We ran DFT (r2SCAN) on Ta$_{2}$AgLiO$_{6}$ in #146 (remark: doubtful: two programs disagree under PBEsol) and found that its static dielectric constant ε$_{0}$ is 53.

When CaSrBa$_{2}$O$_{4}$ in #10 (+3.6% shear, axes [100] and [010]) is calculated with DFT (r2SCAN), the static dielectric constant ε$_{0}$ is 45.

We ran DFT (PBEsol) on Li2YLuSeS3 in Pm and found that its static dielectric constant ε$_{0}$ is 18.

We ran DFT (PBEsol) on K2GeH6 in P-3m1 (remark: doubtful) and found that its static dielectric constant ε$_{0}$ is 8.

When MgSiPSb in #24 is calculated with DFT (PBEsol) (remark: doubtful), the static dielectric constant ε$_{0}$ is 14.

When MgAl4As4Se in R3m (on the lattice of CdAl4As4Se) is calculated with DFT (r2SCAN), the static dielectric constant ε$_{0}$ is 10.

We ran DFT (PBEsol) on IrLiRb$_{2}$Br$_{6}$ in #164 (+2.4% equibiaxial strain in (11$\bar{2}$0)) and found that its static dielectric constant ε$_{0}$ is 9.

When BaAcO2I in No. 107 is calculated with DFT (PBEsol), the static dielectric constant ε$_{0}$ is 13.

When NbAlO$_{4}$ in #109 is calculated with DFT (PBEsol), the static dielectric constant ε$_{0}$ is 104. In the lab, NbAlO4 (C2/m) shows a static permittivity of 12 (ceramic, at microwave frequency).

When K$_{2}$CsP in #225 is calculated with DFT (PBEsol) (remark: doubtful), the static dielectric constant ε$_{0}$ is 25.

When BiScSr$_{2}$O$_{6}$ in #148 is calculated with DFT (PBEsol), the static dielectric constant ε$_{0}$ is 52.

We ran DFT (PBEsol) on Bi$_{2}$Se$_{3}$ in #11 (-3% equibiaxial strain in (100)) (remark: doubtful) and found that its static dielectric constant ε$_{0}$ is 46. In the lab, unstrained Bi2Se3 (R-3m) shows a static permittivity of 113 (in the basal plane).

When MgCdSSe in #156 is calculated with r2SCAN+D3(BJ), the static dielectric constant ε$_{0}$ is 8.

We ran AM05 on antifluorite Li$_{2}$O and found that its static dielectric constant ε$_{0}$ is 8. Measurements on it find a static permittivity of 8.8 (polycrystal, 298 K).

We ran DFT (r2SCAN) on Cs2RbMg3H9 in R-3m and found that its static dielectric constant ε$_{0}$ is 8.

We ran DFT (PBEsol) on AlAuHf in #216 (remark: doubtful) and found that its static dielectric constant ε$_{0}$ is 24.